Simulation summary

compound  symmetry  functional  mean bond length between the Cr site and its 5 nearest neighbours [Å]
CrMoO6  P21/m, No. 11  rVV10  1.813